HSE06-D3(BJ)//r2SCAN+rVV10 run on α-cristobalite SiO2(101) with 4.9 single silanols per nm², reaction O-H* + SiMe3Cl + NMe3 → O-SiMe3* + NMe3·HCl (first ligand exchange), 1.63 nm² cell (remark: not checked against measurements) finished: pre-reaction co-adsorption energy of both molecules, negative for binding = -1.56 eV, energy of reaction between isolated reactants and isolated products = -1.02 eV, best-site reaction energy including product desorption, from separated reactants to separated products (best of the sites found) = -1.11 eV, reaction energy from separated reactants to adsorbed products, before desorption = -1.50 eV, E_des of the gaseous product = 0.47 eV